Task: estimate the revTPSS result for TaPb2ScO6 (P4/mmm) (remark: doubtful).
Answer: CBM effective mass 0.44 m_0